DFT results

| formula | system | theory | remark | result |
|---|---|---|---|---|
| fluorinated β-Ga₂O₃(010), θ(F) = 11.6 nm⁻² | ligand transfer F* + SnCl4 → Cl* + SnFCl3, which hands Cl to a top Ga atom (originally bonded to 3 F and 2 O), 1.37 nm² supercell | RPBE//r2SCAN+rVV10 | not checked against measurements; the surface is metastable, as it has a lower form | energy of the most strongly bound state found (relative to the separated reactants) -0.09 eV; reaction energy (from the most strongly bound state found to the separated products) 0.17 eV |
| InF₃ surface with (01-12) orientation | ligand transfer F* + SiBr4 → Br* + SiFBr3, which hands Br to a top In atom (originally bonded to 6 F), 1.17 nm² supercell | r2SCAN+rVV10 | not checked against measurements | energy of the most strongly bound state found (relative to the separated reactants) -1.61 eV; reaction energy (from the most strongly bound state found to the separated products) 0.57 eV |
| ZnF₂(110) with an extra ZnF₂ formula unit | ligand transfer F* + Hhfac → hfac* + HF, which hands hfac to the added Zn atom (originally bonded to 5 F), 1.65 nm² supercell | ωB97M-V//r2SCAN+rVV10 | not checked against measurements | energy of the most strongly bound state found (relative to the separated reactants) -1.98 eV; reaction energy (from the most strongly bound state found to the separated products) 1.04 eV |
| α-AlF3(01-12) with one added AlF3 unit | ligand transfer F* + Zn(acac)2 → acac* + ZnF(acac), which hands acac to the added Al atom (originally bonded to 5 F), 1.92 nm² cell | ωB97M-V//r2SCAN+rVV10 | not checked against measurements | energy of the most strongly bound state found (relative to the separated reactants) -2.94 eV |
| amorphous GaF₃ model | ligand transfer F* + Sn(acac)2 → acac* + SnF(acac), which hands acac to a top Ga atom (originally bonded to 5 F), 1.39 nm² supercell | ωB97M-V//r2SCAN+rVV10 | not checked against measurements; one site of one small amorphous model | energy of the most strongly bound state found (relative to the separated reactants) -3.18 eV; reaction energy (from the most strongly bound state found to the separated products) 2.02 eV |
| (0001) surface of fluorinated α-Al₂O₃, 10.2 F atoms/nm² | ligand transfer F* + Sn(acac)2 → acac* + SnF(acac), which hands acac to a top Al atom (originally bonded to 2 O and 2 F), 1.37 nm² supercell | HSE06-D3(BJ)//r2SCAN+rVV10 | not checked against measurements; the starting site has a lower form | energy of the most strongly bound state found (relative to the separated reactants) -3.45 eV; reaction energy (from the most strongly bound state found to the separated products) 1.90 eV |